1. H6 Mg1 Sr2 [P$\bar{3}$m1, No. 164], Mg$_\text{i}$ defect, μ$_i$ fixed by the host's decomposition phases: r2SCAN with HSE06 band edges (remark: further charges may be stable) defect formation enthalpy with the Fermi energy at midgap -0.35 eV